DFT results

According to vdW-DF2, EuTiO3 in Pm-3m has a Eu spin magnetic moment m_s of 6.64 μB.